Computed values

r²SCAN+U predicts that RbCuCoF6 in P1 has a bulk modulus K of 39 GPa.